Simulation summary

At the r2SCAN+rVV10 level, the band of the symmetric Si-C stretch of CH3 bonded to Si (mixed with the Al-O stretch of O bonded to Al and Si; one mode per cell) at the reacting site after the step O-H* + SiMe3(NMe2) → O-SiMe3* + HNMe2 on amorphous Al2O3 with 7.2 OH/nm² (1.1 nm² surface cell) (remark: not checked against measurements; one small patch, and a learned potential made the glass; the product may have lower forms) shows a surface-normal component of the infrared intensity per cell of 6.0 km/mol.

At the PBEsol on rescaled r2SCAN geometries level, cleavage along a (0001) plane doped with Fe at Ru sites in hexagonal Ru in P63/mmc, hexagonal (Fe coverage 3.95 atoms nm⁻² or 1 per 4 primitive 1×1 cells, no net cell charge, cleavage through a 2.13 Å interlayer gap) (remark: the same calculation in r2SCAN missed its lab check; may be of another magnetic state) shows a segregation energy per Fe atom from the bulk to the relaxed fracture surface (negative for an embrittler) of -0.20 eV and a relative change in relaxed W_sep vs. the pure crystal of -2.1 %.

According to ωB97M-V/C-PCM//B3LYP-D4, H3PO4-induced splitting of Zr(OH)3-OZr(OH)3 (ZrO2 model cluster) at its Zr–O bond under aqueous conditions (1 M etchant, no further explicit water, pathway beginning with the metal binding the incoming group) (remark: this method missed its lab check; includes the metal's uptake of water; the metal may hold too few waters; forms with a further bridge, which can be much lower, were left out) has a ΔG(I4) relative to reactants at infinite separation, bond intact, new group other than water on the metal, 25 °C of -69.4 kJ/mol, a free energy of TS5 (Zr-O bond breaking) at 25 °C with respect to the separated reactants of -18.0 kJ/mol and a Gibbs energy ΔG of the post-reactive complex relative to the reactants at infinite separation (25 °C) of -14.5 kJ/mol.

According to r2SCAN on r2SCAN+rVV10 geometries, the reaction Al-O + HF → Al-F + H-O of one molecule with one Al-O bond in vitreous MgAl2O4 (for the bond with the lowest-energy transition state found) (remark: barely checked against measurements; a learned potential made the glass; probably about 0.2 eV too low, to judge by coupled cluster on molecules; the search is unsure in glasses with a metal; the molecule may have easier ways to react; the attacked bond doesn't fully break; a higher saddle may lie on the way; includes the molecule's move from another atom, where it may react more easily) has a reaction barrier measured from the molecule's most stable state beside the bond of 0.11 eV.

According to ωB97M-V//r2SCAN+rVV10, the etch reaction MgF2(s) + C2H6(g) → MgF(C2H5)(g) + HF(g) of bulk MgF2 crystal in P42/mnm (remark: only r2SCAN+rVV10 has a lab check's verdict) has a net reaction energy per atom removed of 6.31 eV.

At the RPBE on r2SCAN+rVV10 geometries level, one In atom on suspended graphene with a C mono-vacancy under 2% tensile biaxial strain (remark: not checked against measurements; assumes that the spin changes freely) shows an Eb for penetration through the sheet, from the landing site of 3.34 eV.

At the RPBE+D4 level, Al diffusion along the coincidence interface of Cu(111) with two sheets of graphene (12:13 surface unit cell match, twist angle 16.1°, graphene strain -1.5% and -1.5%) (remark: the same calculation in r2SCAN missed its lab check; an idealized interface) shows an energy of substitutional Al above the most favourable Al configuration there of 0.00 eV and a substitutional aluminum–copper vacancy pair energy relative to the most stable aluminum state there of 1.16 eV.

According to r2SCAN+rVV10, the ligand transfer F* + SiBr4 → Br* + SiFBr3, which hands Br to a top Zn atom (originally bonded to 5 F) on ZnF2(110) (1.65 nm² cell) has a Bader charge of the reacting Zn atom at the transition state of 1.46 e, a Bader charge of the reacting F atom at the transition state of -0.81 e, a Bader charge of the reacting Si atom at the transition state of 2.68 e and a Bader charge of the reacting Br atom at the transition state of -0.58 e.

At the r2SCAN on HSE06 geometries level, a substitutional F impurity at the N site paired with a substitutional In impurity at the Ga site (F_N–In_Ga) in wurtzite GaN (charge +1, spin 1/2, about Cs symmetry, nucleus: N with 3 Ga at 1.92 Å and 1 In at 2.12 Å, 2.12 Å from the atom with the most spin) (remark: this charge is never the stable one; in a test radical the isotropic part was over 25% off the all-electron value) shows an isotropic part of the nitrogen-14 hyperfine tensor of 29.0 MHz and a ¹⁴N anisotropic hyperfine constant b (A∥ = a + 2b) of 4.13 MHz.

According to HSE06 hybrid DFT, a substitutional C impurity at the B site paired with a substitutional C impurity at the B site (C_B–C_B) in c-BN (charge +1, spin 1/2, about Cs symmetry, nucleus: C with 4 N at 1.42 to 1.52 Å, part of the defect, 2.85 Å from the atom with the most spin) has a ¹³C isotropic hyperfine parameter a_iso of -8.13 MHz, a dipolar part of the ¹³C hyperfine interaction, (A∥ − A_iso)/2 of -0.90 MHz, a net spin within the atom's Voronoi cell of 0.005 electrons, an atomic s spin population ρs (PAW sphere) of -0.001 electrons and an atomic p spin population ρp (PAW sphere) of -0.001 electrons.

At the ωB97X-D3(BJ) level, gaseous Hf(NMe2)3(NSi2H6)⁻ (doublet, anion of: tris(dimethylamido)(disilylamido)hafnium) (remark: the ion is at best metastable) shows a charge on the Hf atom from Hirshfeld population analysis (HPA) of 0.55 e, a lowest net charge (Hirshfeld) on an individual dimethylamide ligand of -0.37 e, a most positive Hirshfeld partial charge on a single N(CH3)2 ligand of -0.31 e, a Hirshfeld charge on the disilylamido ligand of -0.56 e, a net Hirshfeld spin population at the Hf site of 0.71 and an algebraically smallest sum of Hirshfeld atomic spin populations over one NMe2 ligand of 0.06.

According to HSE06 hybrid DFT, a substitutional Sb impurity at the Ga site (Sb_Ga) in zinc-blende GaAs (ground-state structure at each charge state q) has a variation in defect formation energy with Fermi level at the top of the valence band, charge state +1, isotropic volume change of -1.5% of 123 meV, a variation in defect formation energy with Fermi level at the top of the valence band, charge state +1, isotropic volume change of +1.5% of -118 meV, a formation energy at -2% (001) biaxial strain relative to the unstrained crystal, charge state +1, Fermi level at the valence band maximum of 259 meV, a formation energy at +2% (001) biaxial strain relative to the unstrained crystal, charge state +1, Fermi level at the valence band maximum of -53 meV, a change in defect formation energy at -1% strain under uniaxial stress along [110], charge state +1, Fermi level at the VBM of 98 meV and a change in defect formation energy at +1% strain under uniaxial stress along [110], charge state +1, Fermi level at the VBM of -19 meV.